Computed values

CoO<sub>4</sub>Sb<sub>2</sub> in P4<sub>2</sub>/m, #84; r²SCAN+U and PBEsol+U; highest polar longitudinal frequency 709 cm-1
ZrOs2 in P63/mmc, Zr 3d core level, reference: zirconium, in space group 194; r2SCAN; binding energy from the Fermi level 179.21 eV; binding energy shift 0.41 eV; initial state part of the shift 0.25 eV; screening part of the shift 0.16 eV
GaAl3N4 in Pmn21, electrons; HSE06 + SOC; highest power factor over relaxation time (300 K) 2.2 ×10¹⁰ W/(m K² s); highest power factor over relaxation time (600 K) 6.2 ×10¹⁰ W/(m K² s); highest power factor over relaxation time (900 K) 11 ×10¹⁰ W/(m K² s)
B<sub>2</sub>Li<sub>3</sub>O<sub>6</sub>Y in P2<sub>1</sub>/c, #14, 300 K; r2SCAN; frequency below which heat is carried in 100 nm grains (50%) 74 cm-1; frequency below which heat is carried in 100 nm grains (90%) 190 cm-1
Sr2ZnBiP in P21/m, at 600 K; r²SCAN+rVV10; lattice thermal conductivity within one 100 nm grain (a) 0.52 W/(m K); lattice thermal conductivity within one 100 nm grain (b) 1.1 W/(m K); lattice thermal conductivity within one 100 nm grain (c) 0.47 W/(m K)
Cu<sub>2</sub>SSiTe<sub>3</sub>Zn in Cm, #8; HSE06 + SOC; undoped carriers of each sign (600 K) 9e+14 per cm³; undoped carriers of each sign (900 K) 5.7e+16 per cm³
Al<sub>2</sub>Te<sub>5</sub> in C2/m, #12, 600 K; r²SCAN+rVV10; median free path (heat carriers) 9.8 nm; median speed (heat carriers) 1.5 km/s; median lifetime (heat carriers) 7.2 ps
body-centered orthorhombic beryllium hydride; r2SCAN; strongest infrared line 1904 cm-1; strongest infrared line's intensity 836 km/mol; total infrared intensity 3059 km/mol; highest polar longitudinal frequency 2085 cm-1
LaTa3O9 in Pnma; r2SCAN; rms displacement at 298 K (La, a) 0.069 Å; rms displacement at 298 K (La, b) 0.061 Å; rms displacement at 298 K (La, c) 0.103 Å; rms displacement at 298 K (Ta, a) 0.056 Å; rms displacement at 298 K (Ta, b) 0.070 Å; rms displacement at 298 K (Ta, c) 0.056 Å
CaMnF6 in R-3; r²SCAN+U and HSE06; strongest infrared line 595 cm-1; strongest infrared line's intensity 1292 km/mol; total infrared intensity 2766 km/mol; highest polar longitudinal frequency 721 cm-1
CrSe<sub>4</sub>Te in C2/m, #12; r²SCAN+rVV10 (remark: may be too low, without LO-TO splitting); highest phonon frequency 280 cm-1
NASICON-type Na<sub>4</sub>O<sub>12</sub>Si<sub>3</sub>Zr<sub>2</sub>; r2SCAN; static dielectric constant 11.9